Within r2SCAN, C_As at the As core of the 90° Shockley partial dislocation in gallium arsenide in F-43m (Burgers vector 1/6⟨112⟩, line along ⟨110⟩, glide plane (111), core structure: glide set, with the double-period reconstruction, one defect per 16.0 Å of line) is found to have a C nearest-neighbour distance at the dislocation core (q = -1) of 1.99 Å, a q_Löwdin(C) at the dislocation core, defect charge q = -1 of -0.78 e, a core-centre distance of the minimum-energy site, charge -1 of 4.3 Å and an excess Voronoi cell volume in the defect-free core at its preferred segregation site (charge state -1) of -6.0 %.